Simulation summary

Crystal; Case; Method; Remark; Result
In substituting for As near the interface between HfO₂ and In-terminated InAs(001); 1.1 Å into the InAs from interface 2, the lower cation-terminated (001) face of InAs against HfO2, at a site bonded to 4 In; HSE06; "one site in one model; a metastable level; includes a wider rearrangement of the stack; its depth differs with its charge; this method missed its lab check"; "transition level above valence band of InAs (+1/0) 0.19 eV; transition level below conduction band of InAs (+1/0) 0.05 eV; transition level above valence band of amorphous HfO2 (+1/0) 2.34 eV; transition level below conduction band of amorphous HfO2 (+1/0) 3.21 eV"
an O vacancy near the interface of Al2O3 on In-terminated InAs(001); 1.8 Å into the amorphous Al2O3 from interface 2, the lower cation-terminated (001) face of InAs against Al2O3, at a site bonded to 3 Al; r²SCAN; "one site in one model; one charge is only metastable; the defect moves or rebonds away from this site; not converged with the cell's size; a lower structure may be missing; the same calculation in HSE06 missed its lab check"; transition level above valence band of InAs (+2/0) 2.29 eV